DFT results

rev-vdW-DF2 gives the band of the rock of CH3 bonded to Si (mixed with the antisymmetric Si-C stretch of CH3 bonded to Si; the 3rd highest in wavenumber of 3 such; one mode per cell) at the reacting site after the step O-H* + SiMe3Cl → O-SiMe2Cl* + CH4 on a-SiO2 surface at a coverage of 4.1 OH/nm² (supercell cross-section 1.5 nm²) (remark: such values missed their lab check in r2SCAN+rVV10; one small patch, and a learned potential made the glass; the product may have lower forms) a harmonic vibrational frequency of 681 cm^-1. r2SCAN+rVV10 gives the band of the Ge-C stretch of CH3 bonded to Ge (one mode per cell) at the reacting site after the step SiH3CH3(g) → SiH3* + CH3* (at neighbouring atoms of two dimers in one row (bare Ge and bare Ge)) on otherwise H-covered Si(001)-2×1 (2.4 nm² cell) (remark: the product may have lower forms) a harmonic vibrational frequency of 566 cm^-1 and a harmonic freq. (deuterated, H → D) of 521 cm^-1.